DFT results

When cubic MoBr6 (space group Im-3m, no. 229) is calculated with rev-vdW-DF2 (remark: doubtful), the directionally averaged hole effective mass (harmonic mean) is 2.392 m0.